first transition state in the aqueous cleavage of the Si-O bond of Si(OH)3-OH by acid hydrolysis with H3O⁺, 1 further explicit water, etchant at 1 mol/L, associative path; at this point: Si-O forms and H transfer by B3LYP-D4/C-PCM => interatomic distance r(Si-O) for the bond to the departing group 1.759 Å, imaginary frequency magnitude 130 cm-1, Si-O distance (forming bond) 2.252 Å, entering group–reaction centre–leaving group angle 178 deg
reaction NiCp(NO)* → Ni(NO)* + (Cp)* on Ni-terminated δ-Ni2Si(100) (axes b < a < c) precovered with 22.9 Ni per nm², 1.05 nm² cell by harmonic transition-state theory on optB88-vdW//rev-vdW-DF2 (remark: the same calculation in rev-vdW-DF2 missed its lab check on clean surfaces' barriers; the saddle has no imaginary mode on a rigid slab; may be too fast, as any rise to the separated fragments isn't counted) => log10 of the forward rate constant in s⁻¹ at 200 °C 11.5, log10 of the forward rate constant in s⁻¹ at 300 °C 11.8, log10 of the forward rate constant in s⁻¹ at 400 °C 12.0, log₁₀ of the surface reaction probability per collision from the gas phase at 300 °C 0.0
reconstructed variant of F-bearing amorphous Al2O3, one impact of a neutral 15 eV Ar atom, incident along the normal, on a line that passes 1.32 Å from F 0.7 Å above the top and 1.45 Å from Al 0.5 Å below the top, slab at 0 K, depths below the host's highest atom, negative above it by r2SCAN molecular dynamics (remark: one trajectory, not a mean; a learned potential made the glass) => Ek(slab) after 47 fs 4.47 eV, Ek(slab) after 59.9 fs 4.16 eV, Ek(slab) after 100.2 fs 4.83 eV, Ek(slab) after 136.2 fs 5.85 eV, Ek(slab) after 154.2 fs 4.95 eV, Ek(slab) after 190.2 fs 4.82 eV
amorphous ternary oxide containing indium and gallium in a mole ratio of 3 to 1, O atom (bonded to 4 In; 3.25 Å from the defect) at two interstitial H from a split H2 (charge 0; as one H on metal and a hydroxyl; the metals nearest to either H are In at 1.9 Å, In at 2.4 Å, Ga at 2.4 Å, In at 2.5 Å and In at 2.9 Å) by r²SCAN (remark: such values missed their lab check; a learned potential made the glass) => electric quadrupole coupling constant C_Q of the O-17 nucleus 2.46 MHz, quadrupole asymmetry parameter η 0.42